{"compound": "α-Sr2VO4", "space_group": "No. 139", "system": "neutral vanadium self-interstitial, calculated in a cell of 35 atoms", "method": "DFT-PBEsol", "maximum change in position of a host atom [Å]": 0.370}
{"compound": "BaTaSbO6", "space_group": "No. 149", "system": "neutral O self-interstitial (O_i), calculated in a cell of 27 atoms", "method": "DFT-PBEsol", "maximum change in position of a host atom [Å]": 0.521}
{"compound": "CaSeS", "space_group": "No. 9", "system": "neutral missing Se atom (v_Se), calculated in a cell of 24 atoms", "method": "DFT (LDA)", "maximum change in position of a host atom [Å]": 0.392}
{"compound": "1T-PtSSe", "system": "neutral Cu in an interstitial position (Cu_i), calculated in a cell of 27 atoms", "method": "PBE+D3(BJ)", "maximum change in position of a host atom [Å]": 0.217}